At the PBEsol+D3(BJ) level, gamma-Si3N4 [Fd-3m] (remark: doubtful: it includes the strain energy of another functional's geometry) shows an energy relative to the P63/m structure of 27.07 meV/atom. According to DFT-PBEsol, Ge3N4 [I-43d, cubic] (remark: doubtful: it includes the strain energy of another functional's geometry) has an energy relative to the P63/m structure of 48.97 meV/atom.